| Compound | Space group | Functional | Result |
|---|---|---|---|
| LuAsO4 | P2_1/c, No. 14 | r²SCAN+D3(BJ) | calculated band gap 2.89 eV |
| Cr3Al | Pm-3n | AM05 | density of states within about 0.2 eV of the Fermi level 0.693 states/eV per atom |